DFT results

Sc2NbSi2 (P4/mbm), Zr substituting for Sc, 1 in 12 / TM / near-Fermi-level density of states (DOS, window half-width ≈ 0.4 eV) 0.787 states/eV per atom
In3Al3P5Sb (P3m1), Pb substituting for Al (site 2 of 3), 1 in 12 / r2SCAN+SOC / near-Fermi-level density of states (DOS, window half-width ≈ 0.4 eV) 0.075 states/eV per atom